When asymmetric Σ75 boundary between bcc Mo grains with (3 4̄ 0) and (2 1̄1 10) boundary planes, misorientation 52.2°, with an interstitial O atom (number 42 of 142 candidate sites, most stable first, ranked by a machine-learned force field, solute areal density 0.67 nm⁻²) is calculated with DFT-PBEsol (remark: not checked against measurements), the segregation energy from its most stable site in bulk Mo (negative if bound) is -1.83 eV.